Computed values

- monoclinic CuBeN (space group P2_1/c): PBE+D4 hole conductivity effective mass (directional harmonic mean) 1.296 mₑ
- Al8P3As5 (space group Pm), -3.6% uniaxial strain along [001]: MS2 hole conductivity effective mass (directional harmonic mean) 0.330 mₑ
- trigonal Ga5AlN6 (space group P31m), +1% uniaxial strain along [11-20]: LDA hole conductivity effective mass (directional harmonic mean) 0.491 mₑ
- BAl5N5P (space group P3m1): PBEsol hole conductivity effective mass (directional harmonic mean) 0.394 mₑ
- YSc4InN6 (space group Cm), -4.5% uniaxial strain along [010], other dimensions held: r2SCAN hole conductivity effective mass (directional harmonic mean) 0.423 mₑ, σ_uniaxial (tensile > 0) -20.85 GPa
- rhombohedral ScAl2B2N5 (space group R3m): LDA hole conductivity effective mass (directional harmonic mean) 0.803 mₑ
- rhombohedral ordered YSc0.5In0.5N2 (space group R3m): PBEsol hole conductivity effective mass (directional harmonic mean) 0.421 mₑ, Voigt–Reuss–Hill shear modulus 108.2 GPa, E_Hill 270.6 GPa, elastic tensor component C11 343.9 GPa, elastic tensor component C12 107.7 GPa
- Cs4CdPb3Br12 (space group Im-3m), -1.2% biaxial strain in the (001) plane: PBEsol (remark: doubtful) hole conductivity effective mass (directional harmonic mean) 0.275 mₑ